Calculations on a free-standing HfO2 slab (parent phase: polar orthorhombic Pca21, orientation: (111), cation layers: 6) (polar axis c, 1×2 cell, with 2 × (OH⁻ added on the positive face and H⁺ added on the negative face), doped with 1 Si for Hf per 90 Å² cell, dopants in the outermost cation layer at the polarization's negative face) with r2SCAN+rVV10 (remark: not checked against measurements; sensitive to the arrangement of H) yield a change on doping in the vacuum-level step (polarization's positive face minus polarization's negative face) of -0.30 eV.

With r2SCAN+rVV10, we obtain for a free-standing (-111) film of 6 cation layers cut from monoclinic (P21/c) Hf0.5Zr0.5O2 (Hf and Zr in alternate planes, with 2 H2O taken up on each face, doped with 1 Ti for Hf per 44 Å² cell, dopants in the second cation layer at the face with the higher vacuum level before doping) (remark: not checked against measurements; sensitive to the arrangement of H) a change on doping in the vacuum-level step (face with the higher vacuum level before doping minus face with the lower vacuum level before doping) of 0.18 eV.